{"formula": "amorphous InGaZnO₄ with a low mass density of 5.24 g cm⁻³", "case": "O atom (bonded to 1 In, 1 Ga and 2 Zn; 3.74 Å from the defect) at an O vacancy (charge +2; the missing O was bonded to 2 In and 2 Zn; nearest metals In at 2.4 Å, Zn at 2.4 Å, Zn at 2.5 Å, In at 2.7 Å and Ga at 3.4 Å)", "xc": "LAK on r²SCAN geometries", "remark": "such values missed their lab check; a learned potential made the glass", "¹⁷O QCC (C_Q) [MHz]": 3.02}
{"formula": "amorphous In-Ga oxide (In:Ga = 1:1)", "case": "O atom (bonded to 3 In and 1 Ga; 3.84 Å from the defect) at interstitial H (charge -1; as a hydroxyl; nearest metals Ga at 2.4 Å, Ga at 2.5 Å, In at 2.7 Å, In at 2.7 Å and Ga at 2.7 Å)", "xc": "HSE06 on r²SCAN geometries", "remark": "such values missed their lab check; a learned potential made the glass; metals trap two of the electrons, and in HSE06 such forms are almost never as stable as charge +1; includes a lasting rearrangement of the glass", "¹⁷O QCC (C_Q) [MHz]": -2.48}
{"formula": "amorphous In-Ga-Zn oxide (In:Ga:Zn = 2:1:1)", "case": "O atom (bonded to 3 In; 3.00 Å from the defect) at an O vacancy (charge +2; the missing O was bonded to 1 In and 2 Ga; nearest metals In at 2.0 Å, Ga at 2.6 Å, Ga at 2.7 Å, Zn at 3.1 Å and Zn at 3.3 Å)", "xc": "LAK on r²SCAN geometries", "remark": "such values missed their lab check; a learned potential made the glass", "¹⁷O QCC (C_Q) [MHz]": 5.43}
{"formula": "amorphous In-Zn oxide (In:Zn = 1:5)", "case": "O atom (bonded to 4 Zn; 2.68 Å from the defect) at an O vacancy holding two H (charge 0; as two H on metals; the missing O was bonded to 1 In and 3 Zn; nearest metals Zn at 2.0 Å, Zn at 2.1 Å, In at 2.4 Å, Zn at 2.6 Å and Zn at 2.6 Å)", "xc": "LAK on r²SCAN geometries", "remark": "such values missed their lab check; a learned potential made the glass", "¹⁷O QCC (C_Q) [MHz]": 2.03}